{"formula": "Zr7C3N4", "sg": "Cm", "case": "B substituting for C (site 2 of 3), 1 in 9", "xc": "DFT-r2SCAN", "density of states within about 0.4 eV of the Fermi energy [states/eV per atom]": 0.227}
{"formula": "tetragonal Ti2Co", "sg": "I4/mcm", "xc": "DFT-r2SCAN", "density of states within about 0.4 eV of the Fermi energy [states/eV per atom]": 1.183}
{"formula": "Mn3Si4", "sg": "I4/mmm", "xc": "DFT-HSE06", "density of states within about 0.4 eV of the Fermi energy [states/eV per atom]": 0.190, "electron spin polarization in an energy window around EF [%]": -70.87, "largest single-site spin moment (m_max) [μB]": 1.283}
{"formula": "tetragonal La2AuAl7", "sg": "P4mm", "xc": "DFT-PBEsol", "density of states within about 0.4 eV of the Fermi energy [states/eV per atom]": 0.403}
{"formula": "CaMg2Rh", "sg": "Pnma", "case": "neutral Mg-on-Ca antisite, 32-atom cell", "xc": "DFT-HSE06", "density of states within about 0.4 eV of the Fermi energy [states/eV per atom]": 0.394}
{"formula": "tetragonal Pd6ZnBi", "sg": "P4/mmm", "case": "substitutional Mg on the Bi site (Mg_Bi), 1 in 4", "xc": "DFT-HSE06", "density of states within about 0.4 eV of the Fermi energy [states/eV per atom]": 0.526}
{"formula": "Mo5Cr4", "sg": "I4/mmm", "case": "W substituting for Mo (14-fold site), 20% W", "xc": "optB86b-vdW", "density of states within about 0.4 eV of the Fermi energy [states/eV per atom]": 0.800}
{"formula": "hexagonal ZrRu6P4", "sg": "P-6m2", "case": "neutral Ru vacancy (V_Ru) (4-fold site), 33-atom cell", "xc": "r2SCAN+D3(BJ)", "density of states within about 0.4 eV of the Fermi energy [states/eV per atom]": 0.421}
{"formula": "YZr2Pd9", "sg": "P4/mmm", "xc": "DFT-r2SCAN", "density of states within about 0.4 eV of the Fermi energy [states/eV per atom]": 0.133}
{"formula": "cubic V6PtGa", "sg": "Pm-3", "case": "neutral Ga vacancy (Vac_Ga), 32-atom cell", "xc": "DFT-HSE06", "density of states within about 0.4 eV of the Fermi energy [states/eV per atom]": 0.751}
{"formula": "trigonal Y5As3", "sg": "P-31m", "case": "substitutional Pb on the As site (Pb_As), 1 in 18", "xc": "DFT-PBEsol", "density of states within about 0.4 eV of the Fermi energy [states/eV per atom]": 0.721}
{"formula": "orthorhombic TiRhPdCu", "sg": "Pmmm", "xc": "AM05", "density of states within about 0.4 eV of the Fermi energy [states/eV per atom]": 0.402}